First-principles data

Compound	Symmetry	Case	Method	Remark	Result
amorphous In2O3	-	In atom (bonded to 5 O; to 6 O without the defect; 3.10 Å from the defect) at interstitial H (charge -1; as a hydroxyl; nearest metals In at 2.5 Å, In at 2.7 Å, In at 2.8 Å, In at 2.9 Å and In at 2.9 Å)	DFT-r2SCAN	not checked against measurements; a learned potential made the glass; it may ionize in a larger cell; metals trap two of the electrons, and in HSE06 such forms are almost never as stable as charge +1; includes a lasting rearrangement of the glass; without the cell's charged background, about 0.2 eV higher per unit of positive charge; with the core hole its sign may differ	In 1s binding energy shift in the initial-state approximation, relative to the In mean in the pristine film 0.16 eV; change in the atom's initial-state In 1s binding energy on introducing the defect -0.08 eV
α-Al2O3(0001) (hydroxylated, bridging OH: 15.3 nm⁻²)	-	band of the rock of CH3 bonded to Al (mixed with the bend of OH bonded to two Al; the lower in wavenumber of 2 such; one mode per cell) at the reacting site after the step O-SiMe3* + AlMe3 → O-AlMe2* + SiMe4 (earlier: SiMe3(NMe2) binds at O-H and loses NMe2 as HNMe2), 1.4 nm² cell	DFT-PBEsol	such values missed their lab check in r2SCAN+rVV10; the product may have lower forms; less sure, as it couples to atoms that were held	ω_harm 619 cm^-1
isolated Ag adatom at the A step of stepped Cu(111) (square microfacet)	-	-	r2SCAN+rVV10	this method missed its lab check on barriers	hop barrier on the terrace at the top of the step 0.050 eV; diffusion barrier for hopping along the lower step edge 0.211 eV; step-descent barrier by hopping, from the upper step edge 0.538 eV; E_ES (hopping), descent saddle relative to terrace saddle 0.505 eV; step-descent barrier by exchange, from the upper step edge 0.534 eV; ΔE_ES for the exchange mechanism, E_TS(descent) − E_TS(terrace) 0.501 eV
fluorinated (110) surface of rutile SnO2 bearing 9.3 F atoms per nm²	-	reaction Sn(OCH3)2* + F* + Si(CH3)3(OCH3)(g) → Sn(OCH3)3* + SiF(CH3)3(g) at a top Sn atom (originally bonded to 5 O and 1 F), 1.29 nm² cell	HSE06-D3(BJ)//r2SCAN+rVV10	not checked against measurements; a state may be metastable; sensitive to the slab's thickness; the last uptake includes an O atom's return to its site	reaction energy of the ligand uptake step 0.82 eV
a shorted capacitor of polar (Pca21) Hf0.5Zr0.5O2 (111) between Ir(111) electrodes	-	6 cation planes thick, ordered alloy, fcc Ir strained to fit the film, abrupt single-domain model, polarization counted from cubic fluorite, with 1/2 O removed for each outermost cation at its top interface, polarized toward the top interface	LDA on r2SCAN+rVV10 geometries	not checked against measurements	internal electric field along the film normal (positive along the polarization) -0.6 MV/cm
fluorinated monoclinic HfO2(-111), with 18.3 F per nm²	-	one impact of a neutral 35 eV Ar atom, incident along the normal, aimed at a point 0.1 Å from the highest atom, which is F, on a line that passes 0.08 Å from F 1.8 Å above the top and 0.69 Å from Hf at the top, slab at 0 K	DFT-r2SCAN	not checked against measurements; one trajectory, not a mean	energy of the relaxed post-impact slab and all outgoing species at rest, relative to the initial slab plus the isolated projectile 8.08 eV
quartz (SiO2)	#154	complex of Ga replacing Si and Mg replacing Si, in its lowest form at each charge	DD-r2SCAN	the pair may not be bound; the supercell may bias an open shell's anisotropy; not checked against measurements	rate of change of the formation energy with equibiaxial tensile strain in (001), charge -2, Fermi level at the top of the valence band -126 meV/%; lowest slope of formation energy vs. tensile strain among defect orientations, uniaxial stress along [100], charge -2, Fermi level at the valence band maximum -82 meV/%; upper limit over orientations of the formation energy vs. tensile strain slope, uniaxial stress along [100], charge -2, Fermi energy at the valence band edge -21 meV/%
B adsorbed on Rh(110)	-	1.6 B atoms/nm², most stable site	r2SCAN+rVV10 on rescaled rev-vdW-DF2 geometries	the same calculation in rev-vdW-DF2 missed its lab check on pure metals	ΔE_B = E(B*) + (3/2) E(H2, gas) − E(*) − E(BH3, gas) -1.91 eV
wurtzite GaN	P63mc	Mg on Ga's site next to interstitial Be, charge +1, Cs symmetry, local vibrational mode: the 8th highest of 8, mostly of atoms other than the defect's Be, in a phonon gap	DFT-r2SCAN	-	fraction of the mode's kinetic energy on a Mg atom 2.26 Å from the defect's Be atom 0.16; fraction of the mode's kinetic energy localized on the defect's Be atom 0.05; mode kinetic energy fraction on the top contributor of 4 nearby Ga atoms 0.05; fraction of the mode's kinetic energy on a nearby Ga atom (2nd largest contribution among 4 such atoms) 0.04; fraction of the mode's kinetic energy on a nearby Ga atom (3rd largest contribution among 4 such atoms) 0.04; higher of the kinetic energy distribution (KED) fractions for the 2 gallium atoms 2.60 Å from the defect's beryllium 0.03
HfSiO4	I41/amd	P on Si's site next to interstitial H, charge -1, spin 1/2, about C1 symmetry, nucleus: P with 1 H at 1.40 Å and 4 O at 1.69 to 1.78 Å, part of the defect and with the most spin	DFT-HSE06	this charge is never the stable one	integrated spin magnetization in the atom's Voronoi volume 0.441 electrons; local s-channel spin population (PAW-sphere projection) 0.106 electrons; N_p↑ − N_p↓ in the atom's PAW sphere 0.169 electrons; d-projected spin magnetization within the atom's PAW sphere 0.048 electrons
MoOF4 adsorbed on Mo(110) precovered with 14.3 Al per nm²	-	1.12 nm² cell	rev-vdW-DF2	an adsorbed state may be short-lived; it may split as it lands	q_Bader(ads) -3.40 e; work-function difference between the surface with and without the adsorbate 0.29 eV; wavenumber of the stiffest harmonic adsorbate mode 641 cm^-1
ZrHfO4	#7	complex of Al replacing Zr and Sc replacing Hf, polar orthorhombic phase, Hf and Zr in alternate (001) planes, charge -1, spin 1/2, about C1 symmetry, nucleus: Sc with 7 O at 2.04 to 2.41 Å, part of the defect, 2.41 Å from the atom with the most spin	PBEsol on HSE06 geometries	transition-metal guests' couplings missed their lab check; this charge is never the stable one	a_iso(⁴⁵Sc) -3.68 MHz; anisotropic hyperfine constant b of ⁴⁵Sc (A∥ = a + 2b) 0.95 MHz
the aqueous cleavage of the Al-Sb bond of AlCl2(H2O)-SbH2 (a cluster model of AlSb) by OH⁻	-	3 further explicit waters, etchant at 1 mol/L, hydrolysis	r2SCAN-D4/SMD//B3LYP-D4	this method missed its lab check; the metal has fewer neighbors than in many solids, so may react far more easily than its film; the metal may hold too few waters; ωB97M-V's barriers on metals are below measured ones	ΔG‡(25 °C, largest rise from reactants or any earlier minimum) 21.4 kJ mol⁻¹; log10 of the per-bond transition state theory rate in s⁻¹ at 25 °C in 1 M etchant 9.1
reaction Zr(CH3O)(MeCp)2(CH3)* + H* → Zr(CH3O)(MeCp)2* + CH4* on Si-terminated ZrSi2(021) (axes c < a < b)	-	-	r2SCAN+rVV10//rev-vdW-DF2	the same calculation in rev-vdW-DF2 missed its lab check; the saddle is only one stage's, and another may be higher; DFT didn't follow the whole path	E_a relative to separately adsorbed reactants 1.82 eV
CH3(ads) on Ir(100)	-	-	RPBE//rev-vdW-DF2	the same calculation in rev-vdW-DF2 missed its lab check on binding energies	harmonic Gibbs free energy of adsorption at 10 Pa and 200 °C -0.50 eV; harmonic Gibbs free energy of adsorption at 10 Pa and 300 °C -0.26 eV; harmonic Gibbs free energy of adsorption at 10 Pa and 400 °C -0.01 eV
zinc blende AlN with Li on 12.5% of the cation sites and Hf on 25% of the cation sites	-	stress-free, one quasi-random Al30Hf12Li6N48 cell	HSE06 on r2SCAN+rVV10 geometries	not checked against measurements	total energy relative to the wurtzite structure 157.6 meV per formula unit
anatase (TiO2)	-	Mn replacing Ti, charge -2, spin 5/2, about D2d symmetry, nucleus: O with 2 Ti at 1.86 to 1.87 Å and 1 Mn at 2.19 Å, 2.19 Å from the atom with the most spin, mean of 2 alike	DFT-HSE06	-	smallest-magnitude principal value of the ¹⁷O hyperfine tensor -6.10 MHz; ¹⁷O HFC principal value A_ii (second largest in magnitude) -6.76 MHz; ¹⁷O principal hyperfine coupling constant (largest in magnitude) -10.0 MHz; core-polarization contribution to the ¹⁷O isotropic hyperfine coupling constant 0.84 MHz
rhombohedral NbLiO3	#161	Ag replacing Nb	r2SCAN with HSE06 band edges	a further charge may be stable	q_min (lowest stable charge state) -4 e
clean GaAs(110) surface	-	etch step *Ga + *AsH2 + HCl(g) → *Ga-Cl + AsH3(g) (HCl turning AsH2 into AsH3; once the site has reacted with 2 HCl), 1.35 nm² cell	HSE06-D3(BJ)//r2SCAN+rVV10	not checked against measurements; a better way to the gas may need less; a lower path may exist	effective activation energy E_a,eff (largest rise from any state to any subsequent state, desorption included) 1.48 eV
w-AlN	-	Tc replacing Al, charge +2, spin 1, about C3v symmetry, nucleus: Al with 4 N at 1.87 to 1.96 Å, 3.19 Å from the atom with the most spin, mean of 3 alike	PBEsol on HSE06 geometries	the isotropic part lacks core polarization	isotropic hyperfine parameter a for ²⁷Al 6.87 MHz; b(²⁷Al) = (A_∥ − A_iso)/2 1.45 MHz
gaseous NbCl5(thf)⁻	-	doublet, anion of: pentachloro(tetrahydrofuran)niobium	ωB97X-D3(BJ)	-	Nb Hirshfeld charge 0.57 e; lowest Cl Hirshfeld atomic charge -0.35 e; max. Hirshfeld charge on one Cl atom -0.32 e; Hirshfeld partial charge on the C4H8O ligand 0.07 e; Hirshfeld atomic spin population of niobium 0.80; lowest Hirshfeld spin population among the chlorine atoms 0.01
loss of CH3CH(CH2)CH3 from adsorbed Al(CH3CH(CH2)CH3)F, giving AlF* + CH3CH(CH2)CH3* on Al-terminated D023-ZrAl3(110)	-	-	rev-vdW-DF2	this method missed its lab check	barrier height from the adsorbed reactant to the transition state 0.60 eV
N on O's site in amorphous Ga-Zn oxide (Ga:Zn = 2:1)	-	at an O site originally bonded to Ga at 1.94 Å, Zn at 1.97 Å, Zn at 1.98 Å, Ga at 2.13 Å, Fermi level at the conduction band minimum, against ½N2 and ½O2	DFT-r2SCAN	a learned potential made the glass; not checked against measurements, and a related check on crystals missed; one site in one model; includes a lasting rearrangement of the glass	formation energy of the defect in the +1 charge state 5.89 eV
the reaction cyclo[CH(SiCl2)CHCHCHCH]* → cyclo[CH(SiCl)CHCHCHCH]* + Cl* on Sc/Si-terminated ScSi(010) (axes c < a < b)	-	-	harmonic transition-state theory on RPBE//rev-vdW-DF2	the saddle is mainly another motion than the bond's breaking; further bonds break past the saddle	lg(k_rev/s⁻¹) at 300 °C, site-normalised, unit coverages 3.1